- Y₂Ni₂Sn(100) slab [P4/mbm, tetragonal], film thickness 3.6 Å: WC N(E) within ~0.2 eV of EF 0.838 states/eV per atom
- GaAlAsSb(010) slab [Cm, monoclinic], film thickness 8.0 Å: HSE03 N(E) within ~0.2 eV of EF 0.430 states/eV per atom
- Mg₅PdAg₄, (101)-oriented film, parent-cubic {510} orientation, thickness of about 13 Å, with replacement of the outermost silver by copper: PBEsol N(E) within ~0.2 eV of EF 0.331 states/eV per atom
- FeCo₂Pt₅Ni₂(110) slab [P4/mmm, tetragonal], film thickness 5.7 Å: HSE06 (remark: doubtful: the cells may be in different spin or electronic states, so their differences needn't come from the stated change) N(E) within ~0.2 eV of EF 0.347 states/eV per atom, spin polarization ratio near the Fermi energy -47.63 %, largest atomic spin magnetic moment 3.628 Bohr magnetons
- Nb4W3 [R-3m], (0001) surface, 13.0 Å film: TASK N(E) within ~0.2 eV of EF 0.722 states/eV per atom
- MnP-type nickel monosilicide(001) slab [Pnma, orthorhombic], film thickness 5.5 Å: LDA N(E) within ~0.2 eV of EF 0.589 states/eV per atom
- Ba3Ag2Sn2 [C2/m]: r²SCAN+SOC N(E) within ~0.2 eV of EF 0.567 states/eV per atom
- ScTa₄Fe₅(110) slab [P4/mmm, tetragonal], film thickness 8.6 Å: HSE06 N(E) within ~0.2 eV of EF 0.462 states/eV per atom, spin polarization ratio near the Fermi energy 9.18 %, largest atomic spin magnetic moment 2.442 Bohr magnetons
- V₇Co(100) slab [I4/mmm, tetragonal], film thickness 10.3 Å: HSE06 N(E) within ~0.2 eV of EF 0.638 states/eV per atom
- Zr₄NiGe(100) slab [I422, tetragonal], film thickness 9.7 Å: LDA N(E) within ~0.2 eV of EF 1.292 states/eV per atom
- Mg₃IrAu₂(110) slab [P4/mmm, tetragonal], film thickness 8.8 Å: HSE03 (remark: doubtful) N(E) within ~0.2 eV of EF 0.346 states/eV per atom
- Ca₃Mg₂Ag(110) slab [P4/mmm, tetragonal], film thickness 5.2 Å: r2SCAN N(E) within ~0.2 eV of EF 0.736 states/eV per atom